Computed values

| crystal | symmetry | system | method | remark | result |
|---|---|---|---|---|---|
| F-terminated amorphous Al<sub>2</sub>O<sub>3</sub> (7.2 F nm⁻²) | - | C atom (bonded to O and 2 C; one of 2 alike) of intact adsorbed acetylacetone (enol), coverage 0.90 per nm² | HSE06 ΔSCF on r2SCAN+rVV10 geometries | its lab check passed, but had no case like this; one small patch, and a learned potential made the glass; the surface is metastable, as it has a lower form; less sure, as electrons probably drifted into a level that the hole pulls down | C 1s BE (vs. E<sub>vac</sub> of the adsorbate-free surface, one-point calibration to experiment) 294.18 eV |
| amorphous In-Ga-Zn oxide (In:Ga:Zn = 4:1:1) | - | In atom (bonded to 5 O and 2 H; to 6 O without the defect; 2.17 Å from the defect) at an O vacancy holding two H (charge 0; as two H on metals; the missing O was bonded to 3 In and 1 Ga; nearest metals In at 2.2 Å, In at 2.2 Å, In at 2.2 Å, Ga at 2.3 Å and In at 3.1 Å) | r2SCAN | not checked against measurements; a learned potential made the glass; with the core hole its sign may differ | initial-state ΔBE(In 1s) vs. the In mean in the defect-free film 0.32 eV; initial-state ΔBE(In 1s) vs. the same atom without the defect 0.49 eV |
| elementary step *SiCl<sub>2</sub>I → *SiClI + *Cl on tetragonal-phase MoSi<sub>2</sub>(110) with mixed Mo/Si termination | - | - | r2SCAN+rVV10//rev-vdW-DF2 | not checked against measurements | ΔE of reaction with adsorbates at infinite separation 0.04 eV |
| gas-phase dissociative ionization e⁻ + InMe3(PMe3) → InMe2(PMe3) + CH3⁺ + 2 e⁻ | - | - | PBE0-D3(BJ)//ωB97X-D3(BJ) | not checked against measurements | thermochemical threshold at 0 K 12.69 eV |
| Tc + Pt system (two neutral atoms in free space) | - | lowest electronic state found, relative to the separate atoms | scalar-relativistic r2SCAN | not checked against measurements | potential energy of interaction with the atoms 0.9 Å apart 409.2 eV; potential energy of interaction with the atoms 1 Å apart 246.3 eV |
| AlN(10-10), with one OH on each top Al and one H on each top N, after adsorbing 8.6 HF per nm² | - | removal of one surface atom as NH3(g), 0.93 nm² cell | RPBE//r2SCAN+rVV10 | not checked against measurements; a rebuilt layer, which a real surface needn't reach; an upper bound; the starting surface has a lower form | energy of removal at the most favourable site found, using surface ligands where any are needed 0.16 eV |
| bare (001)-oriented monoclinic HfO<sub>2</sub> surface | - | ordered monolayer of the sulfonic acid C18H38O3S (R-SO3H → RSO3* + H*, R = octadecyl, H* on a surface anion), 3.79 molecules per nm², 1 per cell | optB88-vdW on rev-vdW-DF2 geometries | not checked against measurements | monolayer formation energy per molecule from the uncoated substrate and the vapor (negative values favorable) -5.09 eV |
| Mo(CH<sub>2</sub>CHCHCH)(ads) → Mo(ads) + CH<sub>2</sub>CHCHCH(ads) on Mo(110) | - | - | r2SCAN+rVV10//rev-vdW-DF2 | this method puts whole depositions too far uphill | ΔE of reaction with adsorbates at infinite separation -0.07 eV |
| the reaction Si3H8* → SiH3SiHSiH3* + H* on Ru/Si-terminated CsCl-type RuSi(110) | - | - | harmonic transition-state theory on RPBE//rev-vdW-DF2 | a bond is so stretched that an adsorbate may be little more than its pieces; the surface itself rearranges; it probably has a faster way to split | log10 of the backward rate constant in site⁻¹ s⁻¹ at 300 °C and unit coverages 8.4 |
| amorphous SiO2 with 4.1 OH per nm² | - | WCl5 adsorbed on a full inhibitor layer of acetic acid (bound by AcOH + OH* → C2H3O2* + H2O; 3.4 per nm²), less one molecule per cell,, 1.45 nm² cell | HSE06-D3(BJ)//r2SCAN+rVV10 | not checked against measurements; one patch of a glass that a learned potential made; the slab has a lower form | molecular adsorption energy, E(surface + molecule) − E(surface) − E(molecule) -1.27 eV |
| Ge | Fd-3m | Te on Ge's site at the coherent twin boundary on (111), charge 0 | PBEsol on rescaled r2SCAN geometries (VASP) | not checked against measurements; the reference site may not be converged; the charge may not stay on the guest; a lower structure may be missing | E<sub>seg</sub> at the site nearest the fault plane, negative for binding -0.112 eV; segregation energy at the lowest-energy site near the fault (negative = bound) -0.195 eV |
| MgAu2Ga | P63/mmc | (10-11) top surface, current along [-12-10], single crystal with fully diffuse surfaces | r2SCAN + a Boltzmann size-effect model | not checked against measurements; its bulk resistivity comes from a calculation that missed its lab check | ρ(295 K) of a square wire, w = h = 5 nm 27.8 micro-ohm cm; ρ(295 K) of a square wire, w = h = 10 nm 17.0 micro-ohm cm; ρ(295 K) of a square wire, w = h = 20 nm 11.6 micro-ohm cm |
| O + Ne system (two neutral atoms in free space) | - | lowest electronic state found, relative to the separate atoms | scalar-relativistic LDA | not checked against measurements | potential energy of interaction with the atoms 0.7 Å apart 62.99 eV; potential energy of interaction with the atoms 0.8 Å apart 35.42 eV; potential energy of interaction with the atoms 0.9 Å apart 20.53 eV; potential energy of interaction with the atoms 1 Å apart 12.33 eV; potential energy of interaction with the atoms 1.1 Å apart 7.691 eV; potential energy of interaction with the atoms 1.2 Å apart 5.021 eV |
| gas-phase dissociative ionization e⁻ + GaMe2(SMe) → GaMe(SMe) + CH3⁺ + 2 e⁻ | - | - | B2GP-PLYP-D3(BJ)//ωB97X-D3(BJ) | not checked against measurements | thermochemical threshold at 0 K 12.89 eV |
| [Ni(C<sub>3</sub>H<sub>4</sub>N<sub>2</sub>)(OH)(H<sub>2</sub>O)<sub>4</sub>]⁺ in aqueous solution | - | octahedral, triplet, ligand bound by 1 ring N, protonated at ring N; ligand, in any protonation state: imidazole | ωB97M-V/SMD//B3LYP-D4 with no outer waters | - | HOMO energy -9.238 eV; LUMO energy level (E<sub>LUMO</sub>, potentially a diffuse state) 0.560 eV; solvation energy ΔE<sub>solv</sub> in implicit solvent -305.1 kJ mol⁻¹; electric dipole moment with respect to the center of mass 7.04 D |
| monoclinic HfO<sub>2</sub> of space group P21/c doped with La (3.12% of cation sites) and Gd (3.12% of cation sites), compensated by vacancies on 1.56% of O sites | - | stress-free, one quasi-random Hf30LaGdO63 cell | r2SCAN+rVV10 | not checked against measurements | Hill-averaged bulk modulus 173 GPa; G<sub>H</sub> 96 GPa |